## ordered Mg₀.₅Zn₀.₅Se (P3m1, no. 156)
r2SCAN+rVV10 results
volume: 24 Å³/atom

## Ba₂RuH₆ (Fm-3m, no. 225)
DFT (r2SCAN) results
volume: 14 Å³/atom